Simulation summary

Formula  Symmetry  Case  Method  Remark  net spin moment [Bohr magnetons per atom]
Ni2O6TiZr  R3  -  HSE06  -  0.40
BaCo2F6  P-31m  -  HSE06  -  0.67
O3RhSr  Imma  -  PBEsol  -  0.17
Cl4FeLi  Cmmm  -  LDA  -  0.00
Mg2MoO8Sc2W  C2/m  uniaxially strained by +1.5% along [010]  r2SCAN+D3(BJ)-ATM  not the ground state  0.00
FeMnNi4Pt4  P2/m  -  HSE06  not the ground state  1.19
CoCs2Pd2S4  Fmmm  -  N12  -  0.11
CoFI  P2_1/m  -  PBEsol+SOC  -  0.98